Calculated properties

| Formula | Symmetry | System | Theory | Remark | Result |
|---|---|---|---|---|---|
| Ni(111) at zero adsorbate coverage | - | etch step CH3Cl(g) → CH3 (on 3 Ni) + Cl (on 3 Ni) (CH3Cl breaking its C-Cl bond), cell area 0.83 nm² | transition-state theory on rev-vdW-DF2//r²SCAN+rVV10 | not checked against measurements | log10 of the reaction rate per free site (s⁻¹) from the gas at 1 Torr and 25 °C 2.4; log10 of the reaction rate per free site (s⁻¹) from the gas at 1 Torr and 250 °C 2.7; log10 of the reaction rate per free site (s⁻¹) from the gas at 1 Torr and 600 °C 3.1; log10 k (k in s⁻¹) at 25 °C, starting from the adsorbed state 5.6; log10 k (k in s⁻¹) at 250 °C, starting from the adsorbed state 8.8; log10 k (k in s⁻¹) at 600 °C, starting from the adsorbed state 10.7 |
| Pt | Fm-3m | He bound to a monovacancy, He in 12-fold Pt coordination | r2SCAN meta-GGA | not checked against measurements; run without spin, though r2SCAN would give the crystal moments | binding energy of interstitial helium to the vacancy excluding ZPE (positive for attraction) 3.78 eV; E_bind(He_i–vacancy) incl. ZPE (attraction positive) 3.80 eV |
| amorphous In-Ga mixed oxide with a molar In-to-Ga ratio of 2:1 | - | O atom (bonded to 3 In and 1 Ga at 1.85 to 2.39 Å), no defects, quench #7 | LAK on r²SCAN geometries | such values missed their lab check; a learned potential made the glass | ¹⁷O C_Q 2.27 MHz |
| H/Ru(0001) (1 ML, fcc hollow) | - | C atom (in C8H21HfO4; bonded to 3 H and C; C-C 1.51 Å) of reacted Hf(OEt)4 (turned into C8H21HfO4 (with H from the slab, on Ru)), surface coverage 0.63 nm⁻² | PBEsol ΔSCF on r²SCAN+rVV10 geometries | not checked against measurements; other products may be lower; the hole is probably overscreened in this small cell | core-level C 1s binding-energy shift (relative to C bonded to 3 H and C in gaseous Hf(OEt)4, after adding the adsorbate-free surface's work function) -0.01 eV |
| β-phase Si₃N₄ (0001) surface with areal densities of 6.0 NH₂/nm² and 6.0 NH/nm² | - | band of the N-H stretch of hydrogen-bonded NH2 bonded to Hf and Si (one mode per cell) at the reacting site before the step N-HfCl3* + NH3 → N-HfCl2(NH2)* + HCl (earlier: HfCl4 binds at N-H and loses Cl as HCl), simulation cell of 1.5 nm² | r²SCAN+rVV10 | such values missed their lab check in r2SCAN+rVV10 | harmonic frequency 3320 cm⁻¹; harmonic frequency of the deuterated isotopologue (D replacing H) 2412 cm⁻¹ |
| breaking of the Ge-Si bond in a cluster model of SiGe, Ge(SiH₃)(OH)₂-SiH₃, on reaction with HF in the aqueous phase | - | no further explicit solvent waters, etchant at 1 M, direct pathway, no adduct | DLPNO-CCSD(T)/CBS//B3LYP-D4 plus ωB97M-V/SMD solvation | this method missed its lab check; ωB97M-V's barriers for Ge and SiGe are far above those from measured etch rates | free energy of activation ΔG_act (25 °C, max. rise from reactants or any prior minimum) 191.4 kJ/mol; log10 of the per-bond transition state theory rate in s⁻¹ at 25 °C in 1 M etchant -20.7 |
| Ge dangling bond (backed by two Si and one Ge) with Sb in place of the Ge near the interface of SiO2 on relaxed Si0.5Ge0.5(001) | - | z = 0.9 Å into Si₀.₅Ge₀.₅, with z = 0 at interface 1 | HISS | one site in one model; shallow levels aren't counted | equilibrium defect charge state across the full band gap of Si₀.₅Ge₀.₅ 0.00 e |
| α-cristobalite SiO2(101) with 4.9 single silanols per nm² | - | band of the bend of OH bonded to Si (the higher in wavenumber of 2 such; one mode per cell) at the reacting site after the step O-Ru(EtCp)* + N2H4 → O-Ru(NHNH2)* + EtCpH (earlier: Ru(EtCp)(dmpd) binds at O-H and loses dmpd as Hdmpd; dmpd = 2,4-dimethylpentadienyl), 1.6 nm² cell | r²SCAN+rVV10 | such values missed their lab check in r2SCAN+rVV10; the product may have lower forms | harmonic frequency 1257 cm⁻¹; harmonic frequency of the deuterated isotopologue (D replacing H) 900 cm⁻¹ |
| free-standing HfO₂ slab (parent phase: polar orthorhombic Pca21, orientation: (011), cation layers: 8) | - | P ∥ c, 3 HCl(ads) per face, 37 Å² cell | r²SCAN on r²SCAN+rVV10 geometries | not checked against measurements; it may have no barrier to the lower form; some molecules are loosely bound and turn easily; sensitive to the arrangement of H; only metastable | ΔE_vac (P+ surface minus P− surface) -0.71 eV |
| sphalerite-type GaN with Mg and Ge occupying 4.17% and 4.17% of the cation sublattice, respectively | - | relaxed lattice parameters and positions (zero stress), one Ga₄₄Mg₂Ge₂N₄₈ SQS, no configurational averaging | HSE06 on r²SCAN+rVV10 geometries | not checked against measurements | highest occupied level relative to that of the wurtzite phase, aligned at the anions 0.21 eV; ΔEc relative to wurtzite (anion-aligned) -0.20 eV |
| silicon vacancy near the interface between SiO₂ and Si₀.₇₅Ge₀.₂₅(110) strained to the Si lattice | - | in the Si₀.₇₅Ge₀.₂₅, 0.8 Å away from interface 2, site bonded to 1 oxygen and 3 silicon atoms | HSE06 hybrid DFT | one site in one model; one charge is only metastable; includes a wider rearrangement of the stack; not converged with the cell's size; this method missed its lab check; includes rebonding | vertical transition level relative to the valence band maximum of Si₀.₇₅Ge₀.₂₅, q = -2 → -1 0.51 eV; lattice relaxation energy following the vertical -2 → -1 transition 0.98 eV; mass-weighted distortion ΔQ (-1/-2) 14.7 amu^½ Å |
| amorphous In-Ga-Zn oxide (In:Ga:Zn = 4:1:1) | - | O atom (bonded to 4 In at 2.13 to 2.40 Å), defect-free, quenched sample 6 | r²SCAN with semicore states | such values missed their lab check; a learned potential made the glass | ¹⁷O C_Q -1.72 MHz |
| Si:Zn (Fd-3m, 3.12 at.% substitutional, N_Zn = 1.5×10²¹ cm⁻³) | - | periodic dopants in charge state q = 0, undoped lattice parameters from r2SCAN, w/o SOC | TASK on r²SCAN geometries | not checked against measurements; the band is ill-defined at some k-points | fraction of spectral weight remaining in the unfolded band at the Fermi surface (FS) 58 %; contribution of zinc orbitals to the band on the Fermi surface (FS) 9.5 %; host band weight on the substitution site before doping (at the Fermi surface) 3.1 % |
| thermal ALD of Ir on Ir(211) using sequential pulses of CpIr(cod), O₂ and H₂ | - | doses: 10 Pa for 2 s then 100 Pa for 10 s then 100 Pa for 10 s, with 5 s purges, cod: 1,5-cyclooctadiene | a mean-field microkinetic model on r²SCAN+rVV10//rev-vdW-DF2 (worse than guessing on published processes) | this model missed its lab check; every site acts as a step edge in the model; the precursor already loosens a ligand as it lands; the model has no sink for the precursor's carbon, so any that stays limits growth; self-limited growth | net Ir deposition per ALD cycle at 300 °C 1.5 atoms/nm²; net Ir deposition per ALD cycle at 400 °C 1.5 atoms/nm² |
| amorphous solid Ta₆₀Si₁₅C₂₅ | - | generated by melt quenching | r²SCAN on PBEsol geometries | some light atoms bonded to each other; a learned potential made the glass | estimated proportion of the projected density of states (PDOS) at EF due to Ta 92 %; estimated proportion of the projected density of states (PDOS) at EF due to Si 3 %; estimated proportion of the projected density of states (PDOS) at EF due to C 5 % |
| the reaction Mo(CO)* → Mo* + CO* on Mo/Si-terminated tetragonal MoSi2(110) | - | - | optB88-vdW//rev-vdW-DF2 | the same calculation in rev-vdW-DF2 missed its lab check | activation energy from the adsorbed reactant 0.07 eV |
| GaN | - | F atom occupying a N lattice site paired with a B atom occupying a Ga lattice site (F_N–B_Ga), charge +1, spin 1/2, about C1 symmetry, nucleus: Ga with 3 N at 1.91 to 1.92 Å and 1 F at 1.97 Å, 3.33 Å from the atom with the most spin | HSE06 hybrid DFT | this charge is never the stable one | ⁶⁹Ga quadrupole coupling constant 59.9 MHz; ηQ 0.09; net unpaired spin inside the atomic Voronoi polyhedron 0.047 electrons; l = 0 projected spin population in the atom's PAW sphere 0.005 electrons; p contribution to the site's PAW-sphere spin magnetisation 0.013 electrons; integrated d spin density inside the atomic PAW sphere 0.002 electrons |
| added Ti atom in a-HfSiO₄ | - | charge state +3, averaged over cells | HSE06 on r²SCAN geometries | not checked against measurements; a learned potential made the glass | Em (10 Å, from lowest-energy site) 2.44 eV |
| Ta–Pb pair (neutral atoms, isolated) | - | lowest state identified, atoms colliding head-on, vs. initial relative kinetic energy | scalar-relativistic r²SCAN | not checked against measurements | turning-point distance for a collision energy of 300 eV 1.030 Å; turning-point distance for a collision energy of 1000 eV 0.782 Å; turning-point distance for a collision energy of 3000 eV 0.590 Å |
| ZnMgO₂ | Pmc2₁ | Ga atom occupying a Zn lattice site (Ga_Zn), ordered alloy, elemental reference states for all atomic chemical potentials | rev-vdW-DF2 with HSE06 band edges | not checked against measurements | energy of defect formation with the Fermi level at the gap centre -1.65 eV; stable charge state q at midgap EF 1 e |
| bare wurtzite ZnO(10-10) | - | O atom (bonded to Mo, and to Zn of the surface) of intact adsorbed MoO2Cl2, coverage 0.75 per nm² | PBEsol ΔSCF on r²SCAN+rVV10 geometries | not checked against measurements; partly dissociated, with a bond stretched by over 18%; at best metastable, as a reacted form is lower; less sure, as electrons probably drifted into a level that the hole pulls down | O 1s core-electron binding energy shift (ΔCEBE) relative to O bound to Mo in an isolated MoO₂Cl₂ molecule -2.05 eV |
| cleavage of SiH₃N(CH₃)₂* into SiH₂N(CH₃)₂* + H* on a tetragonal WSi₂(112) slab terminated by Si and pre-covered by 9.6 CO per nm² | - | A = 1.24 nm² | harmonic transition-state theory on rev-vdW-DF2 | this method missed its lab check on clean surfaces' barriers; the layer has a lower arrangement that the search missed; the barrier may be far too high, as the path may not begin at the reactant's lowest pose; the saddle has no imaginary mode on a rigid slab; the surface itself rearranges; counts from the reactant's rearranged layer; the search may have missed a lower arrangement of the layer; may include a further rebuilding of the surface; the layer is metastable; any barrier to entering the layer is left out; may be too fast, as any rise to the separated fragments isn't counted | base-10 logarithm of the reaction probability per incident gas molecule at 300 °C, if not blocked by the layer -6.2 |
| amorphous-phase InGaZnO₄ | - | reaction Ga-O + HBr → Ga-Br + H-O of one molecule with one Ga-O bond, one site selected for a low-lying product, d(Ga–O) = 1.91 Å, ∠Ga–O–Ga = 125° and 131° involving this bond, attacked Ga with 5 O neighbors, leaving O with 3 Ga | r²SCAN on r²SCAN+rVV10 geometries | the same calculation in r2SCAN+rVV10 missed its lab check on reaction energies; a learned potential made the glass; other bonds change too; the search is unsure in glasses with a metal; the molecule falls apart with no barrier; includes a lasting rearrangement of the glass | ΔrE relative to the infinitely separated molecule and glass, negative if exoergic -0.44 eV |
| rupture of the Si–N linkage upon OH⁻ attack on SiF₃–NHSiH₃ (a molecular model of silicon nitride) in aqueous media | - | extra explicit waters: 6, etchant: 1 M, mechanism: associative | ωB97M-V/C-PCM//B3LYP-D4 | this method missed its lab check; the change with temperature is unreliable; ωB97M-V's Si-N barriers are far below those from measured etch rates | log10 of the per-bond transition state theory rate in s⁻¹ at 80 °C in 1 M etchant 3.6 |
| diamond cubic Si | Fd-3m | As on Si's site next to Te on Si's site, net spin 1 μB at charge +2 and 0 μB at charge +1 | HISS | it has rearranged away from the named sites; the pair isn't bound at some charges; one vibration describes it poorly; such barriers missed their lab check, and real ones can be far lower | ΔEb for hole capture, q = +1 (classical, from potential energy curves along the configuration coordinate) 0.02 eV; Marcus activation energy for hole capture by the defect in charge state +1 0.00 eV |
| amorphous In-Zn oxide (In:Zn = 1:2) | - | In atom (bonded to 5 O at 2.09 to 2.21 Å), defect-free, quenched sample 3 | r²SCAN with semicore states | such values missed their lab check, which had only other elements; a learned potential made the glass | indium-115 quadrupolar coupling C_Q 233 MHz |
| Mo | Im-3m | randomly placed S atoms on Mo sites, 12.0 per 100 lattice sites | DFT (PBEsol) | - | typical S–S NN distance 3.13 Å; typical separation of S from its nearest Mo neighbour 2.41 Å; typical Mo–Mo NN distance 2.64 Å |
| single Co adatom on Al(111) with Pd in a quarter of its top layer | - | - | transition-state theory on PBEsol with r²SCAN+rVV10's prefactor | not checked against measurements; the adatom is metastable, as it's lower once it enters or rearranges the surface; functionals disagree on its spin; the added element's arrangement is assumed | adatom-surface atom exchange rate per path at 25 °C 2000 s⁻¹; adatom-surface atom exchange rate per path at 100 °C 160000 s⁻¹; adatom-surface atom exchange rate per path at 250 °C 2.4e+07 s⁻¹; adatom-surface atom exchange rate per path at 400 °C 3.9e+08 s⁻¹ |
| Al₃InAs₄ | P-43m | C atom occupying an Al lattice site (C_Al), alloy with an ordered atomic arrangement | DD-RSH-CAM | - | closest carbon–arsenic distance, charge state +1 2.10 Å; displacement of C from the lattice site in charge state +1 0.02 Å; closest carbon–arsenic distance, charge state 0 2.15 Å; displacement of C from the lattice site in charge state 0 0.01 Å; closest carbon–arsenic distance, charge state -2 1.96 Å; displacement of C from the lattice site in charge state -2 1.63 Å |
| Ni(EtCp)2 adsorbed on Al/Ni-terminated NiAl(110) precovered with 7.3 CH3 per nm² | - | A = 1.64 nm² | rev-vdW-DF2 | - | longest intra-adsorbate C-C bond length 1.53 Å; longest nickel-carbon bond length in the adsorbate 2.19 Å |
| SiC | F-43m | indium on the silicon sublattice at the Si-core Lomer dislocation, Burgers vector 1/2⟨110⟩, line along ⟨110⟩, glide plane (001), core structure: 5/7 ring, one defect per 12.3 Å of line | dielectric-dependent r²SCAN hybrid on r²SCAN geometries | the same calculation in r2SCAN missed its lab check in Si; the crystal between the cell's cores is strongly sheared | binding energy to the dislocation in charge state -1 (positive = attractive) 1.77 eV |
| oxidative addition reaction Rh(CH₂CHCH₂)(CO) + CH₃OH → RhH(CH₂CHCH₂)(CH₃O)(CO) in the gas phase | - | - | PBE0-D3(BJ)//ωB97X-D3(BJ) | the same calculation in ωB97M-V missed its lab check on activation energies | activation enthalpy ΔH‡ at 298 K for the singlet pathway from isolated reactants 40.6 kJ/mol |